Computed values

[HSE] FeCo3Au3 (Cm), +3% uniaxial strain along [100]: computed band gap = 0.00 eV
[r2SCAN+D3(BJ)] NiNb2S4Se2 (C2/m), +3.6% shear strain between [001] and [010]: computed band gap = 0.00 eV
[DFT-LDA] BaEu4Y4 (I4/mmm): computed band gap = 0.00 eV
[r2SCANh] PbZnS2 (I-42d): computed band gap = 2.03 eV